{"compound": "bare TiN(100) vs. a-HfO2, σ(OH) = 6.7 nm⁻²", "system": "initial uptake of tetrakis(dimethylamido)hafnium after the inhibitor (dimethylamino)trimethylsilane (100 Pa; a layer with a one-molecule gap in each cell wherever it stays), precursor at 10 Pa", "method": "transition-state theory on r2SCAN+rVV10 (no better than guessing on published processes)", "remark": "this method missed its lab check on sticking probabilities; first steps on ideal surfaces, not a film's selectivity; one patch of a glass that a learned potential made; this approach missed its lab check on selectivity; uptake on HfO2 is rough; uptake on TiN(100) may be too high", "log10 of the uptake rate ratio, TiN(100) versus HfO2, 150 °C": 0.0, "log10 of the uptake rate ratio, TiN(100) versus HfO2, 250 °C": 0.0}